First-principles data

With LAK ΔSCF on r2SCAN geometries, we obtain for a Ga atom (with a share of the trapped electrons; neighbours O at 1.91, 1.93 and 1.98 Å; nearest metal Zn at 2.46 Å; 1.99 Å from the defect) at an O vacancy holding one H (charge -1; as H on metal; the missing O was bonded to 1 In, 2 Ga and 1 Zn; nearest metals Zn at 1.6 Å, Ga at 2.0 Å, Ga at 2.1 Å, In at 2.5 Å and Ga at 2.9 Å) in amorphous oxide with a metal composition of In:Ga:Zn = 2:3:1 (remark: not checked against measurements; a learned potential made the glass; it may ionize in a larger cell; metals trap two of the electrons, and in HSE06 such forms are almost never as stable as charge +1; without the cell's charged background, about 0.2 eV higher per unit of positive charge) a Ga 2p core-level shift (CLS) from the mean Ga binding energy in the pristine film of -0.84 eV.
Calculations on a primary C recoil in SiC (No. 186) (4H polytype, PKA on one of the inequivalent sites with 4 Si nearest neighbors, 192-atom supercell at 0 K, recoil away from a bonded neighbor about 3° off that bond axis, 68° from the closest bond direction, 112° from the c axis, impact parameter 1.6 Å with the Si atom 3.2 Å ahead) with r2SCAN molecular dynamics yield a maximum excursion d_max of the primary knock-on atom (PKA) following a recoil of 11.9 eV of 1.63 Å, a maximum excursion d_max of the primary knock-on atom (PKA) following a recoil of 14.3 eV of 1.85 Å, a maximum excursion d_max of the primary knock-on atom (PKA) following a recoil of 17.2 eV of 3.03 Å, a maximum excursion d_max of the primary knock-on atom (PKA) following a recoil of 20.6 eV of 4.27 Å, a maximum excursion d_max of the primary knock-on atom (PKA) following a recoil of 22.6 eV of 6.03 Å and a maximum excursion d_max of the primary knock-on atom (PKA) following a recoil of 24.8 eV of 5.65 Å.
Calculations on substitutional Mn on the Zr site (Mn_Zr) in monoclinic ZrO2 (No. 14) (defect charge +2, electron spin 1/2, point symmetry ~C1) with r2SCAN on HSE06 geometries (remark: the ground state is unsure; may be spin-contaminated) yield a summed spin population Σρ(Mn) of 2.85 electrons, a summed spin population Σρ(O) of -1.95 electrons and a summed spin population Σρ(Zr) of 0.09 electrons.
With rev-vdW-DF2, we obtain for Ta4 cluster adsorbed on monolayer MoTe2 (most stable cluster geometry obtained, surface reaction not included) (remark: the same calculation in r2SCAN+rVV10 missed its lab check; rests on an intact structure that is metastable against reacting with the surface) an average adatom–adatom binding energy per atom of the cluster, isolated-adatom reference (positive = attractive) of 2.81 eV and an E_(N−1) + E_1 − E_N (adsorbed clusters and isolated adatom) of 4.15 eV.